formula; case; method; remark; result
native oxide of Co metal (wurtzite CoO(0001) model, 5.7 bridging OH groups per nm²); "reaction O-H* + Ru(EtCp)2 → O-Ru(EtCp)* + EtCpH (Ru(EtCp)2 = bis(ethylcyclopentadienyl)ruthenium) at a full inhibitor layer of 3-hexyne (bound by hexyne + H* → C6H11*; 2.8 per nm²), less one molecule per cell,, surface cell area 1.40 nm²"; optB88-vdW//r2SCAN+rVV10; "not checked against measurements; this method nearly closes the oxide's gap"; "ΔE_TS (vs. separated reactants) 1.51 eV; transition-state energy relative to the adsorbed state 2.67 eV; increase in TS energy caused by the inhibitor, relative to the uninhibited surface, each at its best site 0.88 eV; ΔE_r for forming the adsorbed products from the non-interacting reactants 0.64 eV; net reaction energy with reactants and products at infinite separation 1.05 eV"
clean TiN (100) facet; "tricarbonyl(trimethylenemethane)ruthenium adsorbed on a full inhibitor layer of acetone (bound by acetone → C3H5O* + ½ H2; 3.4 per nm²), surface cell area 1.78 nm²"; transition-state theory on optB88-vdW//r2SCAN+rVV10; "not checked against measurements; its electronic state is in doubt; with estimated vibrations"; "150 °C rate constant for desorption as the intact molecule, as log10(k/s⁻¹) 11.2; 250 °C rate constant for desorption as the intact molecule, as log10(k/s⁻¹) 12.8"